Simulation summary

PET-OMAD-S+D3(BJ) (machine-learned potential) predicts that hexagonal magnesium sulfide [P63mc, hexagonal] ((0001) in-plane biaxial strain of -1.2%) has an energy difference ΔE with respect to the unstrained lattice of 1.714 meV per atom and an average of the two in-plane principal stresses (tension taken as positive) of -1.099 GPa.
DFT-PBE predicts that hexagonal RhPtCu6 [P-6m2, hexagonal] (+2% (10-10) biaxial strain, out-of-plane dimension fixed) (remark: doubtful) has an energy difference ΔE with respect to the unstrained lattice of 10.08 meV per atom.
MACE-MPA-0 (machine-learned potential) gives rhombohedral Mg6ZnO7 [R-3m, rhombohedral] (uniaxially strained by +2% along [11-20], zero transverse strain) an energy difference ΔE with respect to the unstrained lattice of 3.537 meV per atom and a σ_uniaxial (tensile > 0) of 5.716 GPa.
DFT-PBEsol predicts that cubic BST50 [Fm-3m, cubic] ((001) in-plane biaxial strain of -2.4%) has an energy difference ΔE with respect to the unstrained lattice of 17.81 meV per atom and an average of the two in-plane principal stresses (tension taken as positive) of -10.11 GPa.